Formula; Symmetry; System; experimental value; Method; Remark; Result
V₂PtSi₂ (100); P4/mbm; thickness t = 12.4 Å; -; DFT-HSE06; doubtful: it includes the strain energy of another functional's geometry; γ_surf 1.4 J/m²
Zr₂Ni₁₂Si₇; P-3; Zn_Si (6-fold site), 1 of 14 replaced; -; DFT-PBEsol; doubtful: the average over energy may be far from the value at the Fermi level itself, and can even change the other way; mean density of states in a window of roughly ±0.4 eV centred on E_F 0.533 states/eV per atom
Ti₅Nb₃C₂N₆; Pm; v_C× (next to 4 Nb and 2 Ti), pure-element reservoirs, 32-atom supercell; -; DFT-PBEsol; -; ΔE_f 0.5 eV
YScAgCu; -; (110)-oriented slab, thickness ≈ 10 Å, La substituted for the outermost Y; -; DFT-HSE06; -; theoretical E_gap 0.0 eV
La5InAl4; P4/mmm; Pb substituting for Al (site 2 of 2), 1 in 16; -; rMS-RPBEl; -; mean density of states in a window of roughly ±0.4 eV centred on E_F 0.530 states/eV per atom
ordered Rb₀.₅Li₀.₅Cl; P4/nmm; -; -; PET-OMat-S (machine-learned potential); -; E_f -2.0 eV atom⁻¹
chalcopyrite CuAlSe2; I-42d; Sn substituting for Se, 1 in 16; undoped CuAlSe2 (chalcopyrite, I-42d): band gap = 2.65 eV (110 K); r2SCAN+D3(BJ); -; "theoretical largest energy gap near the Fermi level 0.535 eV; theoretical energy of the lowest unoccupied state relative to the highest occupied state 0.000 eV"
Cu₂MnSiSe₄; I-42m; Liᵢ×, pure-element reservoirs, 32-atom supercell; -; DFT-PBEsol; -; ΔE_f -0.5 eV
Y₃Ru₂Au; P4/mmm; Cd_Au, 1 of 4 replaced; -; DFT-r2SCAN; -; mean density of states in a window of roughly ±0.4 eV centred on E_F 0.497 states/eV per atom
TaCo₃; P6₃/mmc; Rh_Co, 1 of 18 replaced; -; SOGGA11; -; mean density of states in a window of roughly ±0.4 eV centred on E_F 1.101 states/eV per atom
La₂Rh₃GaSi₄; P-4m2; Siᵢ×, 30 atoms per supercell; -; DFT-HSE06; -; mean density of states in a window of roughly ±0.4 eV centred on E_F 0.356 states/eV per atom
Ba₂Zn₃In₄Sn; P-4m2; Sr_Ba, Sr doping level: 25%; -; DFT-r2SCAN; doubtful: the k-mesh, or the interpolation on it, may be too coarse; mean density of states in a window of roughly ±0.4 eV centred on E_F 0.330 states/eV per atom
ordered CrTa₀.₅Nb₀.₅C₂ (11-20); R-3m; thickness t = 6.1 Å; -; DFT-r2SCAN; -; work function φ 4.2 eV
TiIrP; Pnma; Oᵢ×, pure-element reservoirs, 24-atom supercell; -; SevenNet-0 (machine-learned potential); -; ΔE_f -1.3 eV
Ba₄AsBr₅ (100); Immm; thickness t = 9.7 Å; -; DFT-HSE06; -; theoretical minimum vertical band gap 1.692 eV
Mn2Co3Si; Cmmm; -; -; PET-OMat-S (machine-learned potential); -; lowest ω_opt(Γ) (< 0 if imaginary) 130.5 cm⁻¹